Calculated properties

crystal & space group & theory & remark & MgMoSe₄–MgWSe₄ mixing energy (P2/c endmembers as reference) [meV per atom] \\
\hline
Mg2MoWSe8 & P2 & TM & doubtful: it includes the strain energy of another functional's geometry & -0.294 \\